Calculations on TaTi3C4 (Cmmm, no. 65) with r²SCAN yield an E_f of -1.0 eV atom⁻¹.

With MACE-MPA-0 (machine-learned potential), we obtain for MoCo2 (Cmcm) an E_f of 0.1 eV atom⁻¹.

With GGA-PBEsol, we obtain for CdTi4SnC2 (P-6m2) an E_f of -0.7 eV atom⁻¹.

With vdW-DF3-opt2, we obtain for SrLaPd2As2 (P-3m1) an E_f of -1.1 eV atom⁻¹.

With HSE, we obtain for RuIrNiAl3 (P3m1, no. 156) (remark: doubtful: it includes the strain energy of another functional's geometry) an E_f of -0.9 eV atom⁻¹.

With PET-OMAD-S (machine-learned potential), we obtain for TiMoSi (Fmmm, no. 69) an E_f of -0.6 eV atom⁻¹.

Calculations on Cu2CdGeSSe3 (Cm, no. 8) with PET-MAD-S 1.6 (machine-learned potential) yield an E_f of -0.4 eV atom⁻¹.

Calculations on BiAlO2S (P4mm, no. 99) with MACE-MPA-0 (machine-learned potential) yield an E_f of -1.8 eV atom⁻¹.

With GGA-PBEsol, we obtain for Pb5Au2O8 (I4/mmm, no. 139) an E_f of -0.7 eV atom⁻¹.

With DFT-LDA, we obtain for NbV2N (C2/m, no. 12) (remark: doubtful: it includes the strain energy of another functional's geometry) an E_f of -0.9 eV atom⁻¹.

Calculations on Zr2Ge (P4/nmm) with rev-vdW-DF2 yield an E_f of -0.7 eV atom⁻¹.

Calculations on La2GaSi2 (Immm, no. 71) with HSE (remark: doubtful: it includes the strain energy of another functional's geometry) yield an E_f of -0.7 eV atom⁻¹.